- cubic Pd4Al7In in No. 215: GGA-PBEsol heat of formation -0.56 eV per atom
- monoclinic Cr2Ta2C3 in No. 12: HSE heat of formation -0.18 eV per atom
- rhombohedral InGa3BAs5 in No. 160: GGA-PBEsol heat of formation -0.07 eV per atom
- orthorhombic PbGeSiN4 in No. 74: r²SCAN heat of formation 0.25 eV per atom
- tetragonal MgPd2Ga in No. 123: r²SCAN heat of formation -0.70 eV per atom
- triclinic ZrTiS4Br3Cl in No. 1: HSE06+D3(BJ) heat of formation -1.42 eV per atom
- hexagonal LaAuAl in No. 189: vdW-DF-cx (remark: doubtful: it includes the strain energy of another functional's geometry) heat of formation -0.72 eV per atom
- hexagonal HfCuAl in No. 187: SevenNet-l3i5 (machine-learned potential) heat of formation -0.34 eV per atom